Computed values

Formula & Symmetry & System & Method & Remark & Result \\
\hline
SnCu$_6$ & R-3m & - & r²SCAN & - & average volume per atom 13.0 Å3/atom \\
scheelite-type MoSrO$_4$ & I4$_1$/a & 12 GPa & DFT-LDA & - & calculated minimum direct energy gap 3.806 eV \\
HgCd$_3$S$_4$ & Amm2 & (010) plane strained biaxially by +0.75% & Stillinger-Weber (force field) & - & average volume per atom 27.6 Å3/atom \\
tetragonal MoGe$_2$ & - & (100) plane strained biaxially by +2.4% & SG4 & - & N(E) within ~0.2 eV of E$_F$ 0.297 states/eV per atom; Fermi-surface average of v$_F$ 4.110 10⁵ m/s; energy relative to the unstrained structure 18.43 meV/atom; mean in-plane stress σ$_∥$ (positive = tensile) 8.012 GPa \\
GaRh$_6$Zr & P4/mmm & - & GGA-PBEsol & - & heat of formation -0.50 eV per atom \\
MnRaTeO$_6$ & P312 & - & SCAN & - & bulk modulus 98 GPa \\
Ag2CuRu2 & I4/mmm & - & GGA-PBEsol & - & average volume per atom 14.4 Å3/atom \\
VCr2Mn3 & P4/mmm & - & optB88-vdW & - & N(E) within ~0.2 eV of E$_F$ 1.356 states/eV per atom \\
Al$_{11}$Cr$_4$ & P-1 & - & GGA-PBEsol & doubtful: the cell's symmetry or starting geometry may have kept it from a lower structure & net magnetization 0.25 μ_B/atom \\
CuSr$_2$PAs & Cmc2$_1$ & - & GGA-PBEsol & - & lowest optical phonon frequency at Γ (imaginary shown as negative) 33.30 cm⁻¹ \\
MgCu$_2$Cl$_4$ & Aem2 & - & BEEF-vdW & doubtful: this method may have relaxed the cell to another structure than the given one & ΔE vs. I-42m order 9.887 meV/atom \\
PtRhCr$_2$ & Cmmm & - & MACE-MPA-0 (machine-learned potential) & not the ground state & shear modulus (VRH average) 124.4 GPa; Hill Young's modulus E$_H$ 301.4 GPa; ν$_{VRH}$ 0.212; longitudinal sound speed in the polycrystalline material 5.302 km s⁻¹; aggregate shear-wave velocity V$_S$ 3.207 km s⁻¹; Debye temperature derived from elastic moduli 440.0 K \\